{"formula": "C4H9N7", "sg": "P2_1/m, #11", "case": "2 GPa", "xc": "r²SCAN+D3(BJ)", "computed minimum direct band gap [eV]": 5.231}
{"formula": "ReSTe", "sg": "F-43m, #216", "case": "+1.5% uniaxial strain parallel to [110]", "xc": "SCAN0", "computed minimum direct band gap [eV]": 1.726}